Crystal  System  Functional  Remark  Vertical transition level relative to the a-InGaZnO$_4$ valence band maximum, q = +1 → 0 [eV]  Ionic relaxation energy in charge state 0 after a vertical transition from charge state +1 [eV]  ΔQ = (Σ m$_i$ ΔR_i²)^½ between charge states +1 and 0 [amu^½ Å]
Fe on Ga's site near the interface of amorphous Al2O3 on amorphous InGaZnO4  0.4 Å into the amorphous InGaZnO4 from interface 2, at a site bonded to 5 O  HSE06  one site in one model; includes rebonding  2.60  1.47  13.3